With PET-OMAD-S (machine-learned potential), we obtain for tetragonal TiVC₂ in P4/mmm, no. 123 a lowest Γ-point phonon frequency excluding acoustic modes (imaginary reported as negative) of 278.8 cm^-1.